DFT results

| compound | space group | functional | remark | E_form [eV/atom] |
|---|---|---|---|---|
| As2Be4CsP | C2/m, no. 12 | r2SCAN | - | -0.30 |
| NbMo2S4 | C2/m | HSE06 | doubtful: it includes the strain energy of another functional's geometry | -0.85 |
| TiPtS2Se2 | P-3m1 | r2SCAN+D3(BJ) | - | -0.94 |
| CSb2Sc4 | I4/mmm, no. 139 | HSE06 | - | -0.99 |
| Ba3HfP6Zr2 | C2/m, no. 12 | BEEF-vdW | - | -1.16 |
| Ag2CdSiSe2Te2 | Cm | r2SCAN | - | -0.32 |
| ordered CoVSe1.5S1.5 | Pm, no. 6 | LAK | doubtful: it includes the strain energy of another functional's geometry | -0.59 |
| C16H20Te2 | P-1, no. 2 | HSE06+D3(BJ) | - | -0.03 |